[PBEsol] Ag₂AlAsS₄ in P1, (001) plane strained biaxially by +1.6%: lowest optical phonon at the zone centre (negative if imaginary) = 36.70 cm⁻¹
[BEEF-vdW] TiAgAl₂ in P6̄m2: lowest optical phonon at the zone centre (negative if imaginary) = 85.26 cm⁻¹
[rVV10] HfZrTiSe₆ in P312, P = 1 GPa: lowest optical phonon at the zone centre (negative if imaginary) = 59.04 cm⁻¹
[PBEsol] InAu2Sb in Pm: lowest optical phonon at the zone centre (negative if imaginary) = 36.81 cm⁻¹
[SevenNet-0+D3(BJ) (machine-learned potential)] ZnSiSb₂ in I4̄2d, (100) plane strained biaxially by +1%: lowest optical phonon at the zone centre (negative if imaginary) = 35.73 cm⁻¹
[PET-OMat-S (machine-learned potential)] NbCo₂ in Immm: lowest optical phonon at the zone centre (negative if imaginary) = 144.7 cm⁻¹
[SevenNet-l3i5 (machine-learned potential)] HfSn2O6 in P-31m: lowest optical phonon at the zone centre (negative if imaginary) = 93.60 cm⁻¹
[PBEsol] geikielite (MgTiO₃) in R3̄, [11̄00] axis strained uniaxially by -2.4%: lowest optical phonon at the zone centre (negative if imaginary) = 221.3 cm⁻¹, mean electronic relative permittivity = 4.744, long-wavelength refractive index (mean over directions) = 2.178; vs experiment: unstrained MgTiO3 (geikielite (hexagonal), R-3): refractive index 2.19 (mean index)